[r2SCAN+U] BaZnCo2F8 [P-1]: ∂Eg/∂p = 16.4 meV/GPa, computed slope of Eg versus the natural logarithm of volume = -0.77 eV, computed slope of the minimum direct gap vs. ln(V/V0) = -0.77 eV, d ln μ/d ln V of the magnetic moment μ = 0.02, bulk modulus = 47.1 GPa
[r2SCAN+U shifted to the HSE06 gap] Mn2NbO12V3 [Pm]: long-wavelength limit of the optical refractive index n∞ = 2.37, electronic part of the relative permittivity (εel) = 5.62, refractive index at a wavelength of 589 nm = 2.57, Δn(λ → ∞) = 0.250, Δn at 589 nm = 0.343, energy at which direct absorption first reaches 1 per micrometre = 2.33 eV
[r2SCAN meta-GGA] Cu4SnTi [F-43m]: mean Bader basin volume V_Bader of Ti = 11.6 Å³, mean Bader basin volume V_Bader of Cu = 13.0 Å³, mean Bader basin volume V_Bader of Sn = 20.5 Å³
[r2SCAN meta-GGA] LiN4ReSr2 [P2_1/m]: mean Bader basin volume V_Bader of Li = 3.3 Å³, mean Bader basin volume V_Bader of Sr = 17.0 Å³, mean Bader basin volume V_Bader of Re = 12.3 Å³, mean Bader basin volume V_Bader of N = 17.4 Å³
[r2SCAN meta-GGA] VMnCo2 [Fm-3m]: interband contribution to ε2 at 0.5 eV = 26, interband contribution to ε2 at 0.75 eV = 27, interband contribution to ε2 at 1 eV = 16, interband contribution to ε2 at 1.25 eV = 24, interband contribution to ε2 at 1.5 eV = 33, interband contribution to ε2 at 2 eV = 39
[r2SCAN meta-GGA] Al2Au2Pd [Cmc2_1]: width of the hyperbolic region = 0.00 eV, average interband ε₂ between 800 and 2500 nm = 35
[r2SCAN meta-GGA] Ag5Au6Ga [Cmmm]: bare Drude plasma energy = 7.04 eV, unscreened plasma energy (minimum over polarisation directions) = 6.80 eV, LSPR quality factor −ε′/ε″ (λ = 633 nm) = 3.2, percentage of solar radiation absorbed by an opaque slab = 19 %, luminous transmittance T_lum for a 10 nm thin film = 48 %, width of the hyperbolic region = 0.00 eV
[r2SCAN shifted to the HSE06 gap] CuInLa2Se5 [Pnma]: a-axis refractive index at 589 nm = 3.48, refractive index for 589 nm light polarised parallel to the b-axis = 3.40, refractive index along the c axis at 589 nm = 3.35
[r2SCAN meta-GGA] Pd5Au2Zn [I4/mmm]: D(EF) = 0.63 per eV per atom
[r2SCAN+rVV10] AuBa2Sb3 [Fmmm]: optical reflectivity R at 450 nm = 45 %, optical reflectivity R at 550 nm = 45 %, optical reflectivity R at 633 nm = 47 %, optical reflectivity R at 650 nm = 47 %
[r2SCAN+rVV10] Fr2PdAs2 [Cmcm]: distance to the convex hull = 0.0 meV per atom, mass density = 6.73 g/cc, formation energy with SOC = -0.608 eV/atom
[r2SCAN meta-GGA] ClO3SeY [Pnma]: V/N = 18.6 A^3/atom